DFT results

With r²SCAN+rVV10, we obtain for NaBr(100) [Fm-3m]/GaAs(110) [F-43m] an ideal work of separation of 0.187 J/m2, a shortest distance across the interface of 2.95 Å and an interface dipole (ID) of -0.546 eV.
With r²SCAN+rVV10, we obtain for Ir(111) [Fm-3m]/ScAlO<sub>3</sub>(100) [Pnma] (remark: this method failed a lab check: work of separation) an ideal work of separation of 1.60 J/m2.
Calculations on Fm-3m CaO(100) on R-3 CaPtF6(12-32) with r²SCAN+rVV10 with HSE06 band edges yield a valence-band edge of CaO above that of CaPtF<sub>6</sub> of 2.54 eV and a conduction-band edge of CaO above that of CaPtF<sub>6</sub> of 3.20 eV.
Calculations on BaAg<sub>2</sub>(011) [Imma]/CuAu<sub>3</sub>(111) [Pm-3m] with r²SCAN+rVV10 yield an ideal work of separation of 1.78 J/m2, a shortest distance across the interface of 2.64 Å and a work function difference (BaAg<sub>2</sub> minus CuAu<sub>3</sub>) of -2.81 eV.